## SiF2I adsorbed on Si-terminated CoSi2(111)
rev-vdW-DF2 results
net Bader charge of the adsorbate: -0.14 e
Δφ on adsorption at 1.12 nm² per adsorbate: 0.50 eV
upper end of the adsorbate's harmonic vibrational spectrum: 828 cm⁻¹

## SiH2 adsorbed on bare TiN(100), coverage 0.86 per nm², intact
r2SCAN+rVV10 results
net Bader charge of the adsorbate: 0.15 e
Φ(with adsorbate) − Φ(without adsorbate): 0.47 eV

## Ru(dmbd)(CO) adsorbed on Ru(10-11), dmbd: 2,3-dimethylbutadiene
rev-vdW-DF2 results
net Bader charge of the adsorbate: -0.69 e
Δφ on adsorption at 0.93 nm² per adsorbate: -0.95 eV
upper end of the adsorbate's harmonic vibrational spectrum: 3107 cm⁻¹

## Mo(321) with adsorbed SiOC(CH3)(CHC(CH3)(O))
rev-vdW-DF2 results
net Bader charge of the adsorbate: -1.39 e
Δφ on adsorption at 1.11 nm² per adsorbate: -0.42 eV
upper end of the adsorbate's harmonic vibrational spectrum: 3033 cm⁻¹

## Rh(CF3C(O)CC(CF3)O)(CO)2 adsorbed on Rh(211)
rev-vdW-DF2 results
net Bader charge of the adsorbate: -0.86 e
Δφ on adsorption at 1.78 nm² per adsorbate: 0.64 eV
upper end of the adsorbate's harmonic vibrational spectrum: 1833 cm⁻¹

## AsH3 on the Si(100)-(2×1):Cl surface, one Cl on every dimer atom, not dissociated, surface concentration 0.85E14 cm-2
r2SCAN+rVV10 results
net Bader charge of the adsorbate: 0.01 e
adsorbate-induced shift of the vacuum level: 0.00 eV

## H2O adsorbed on bare Ir(111), coverage 0.98 per nm², intact
r2SCAN+rVV10 results
net Bader charge of the adsorbate: 0.09 e
Φ(with adsorbate) − Φ(without adsorbate): -0.61 eV

## EtOH adsorbed on bare rutile TiO2(110), not dissociated, surface concentration 0.87E14 cm-2
r2SCAN+rVV10 results
net Bader charge of the adsorbate: 0.08 e
adsorbate-induced shift of the vacuum level: -0.79 eV

## SiMe3(OH) adsorbed on α-cristobalite SiO2(101) with 4.9 single silanols per nm², coverage 0.61 per nm², intact
r2SCAN+rVV10 results
net Bader charge of the adsorbate: 0.04 e
adsorbate-induced shift of the vacuum level: -0.36 eV

## PH2 adsorbed on the Al/Ni-terminated NiAl(110) surface
rev-vdW-DF2 results
net Bader charge of the adsorbate: -0.30 e
Δφ on adsorption at 0.94 nm² per adsorbate: -0.29 eV
upper end of the adsorbate's harmonic vibrational spectrum: 2258 cm⁻¹

## SiMe3F adsorbed on hydroxylated monoclinic HfO2(-111), with 2.3 terminal OH and 2.3 bridging OH per nm², coverage 0.76 per nm², intact
r2SCAN+rVV10 results
remark: at best metastable, as a reacted form is lower in r2SCAN+rVV10
net Bader charge of the adsorbate: 0.02 e
adsorbate-induced shift of the vacuum level: -0.66 eV